Calculated properties

Task: estimate the HSE06 result for interstitial sodium (Na_i) in gallium(III) nitride (charge +1).
Answer: distance from Na to Ga (the 4th to 6th nearest Ga) 2.55 Å and stretching force constant between Na and Ga (the 4th to 6th nearest Ga) 3.8 eV/Å²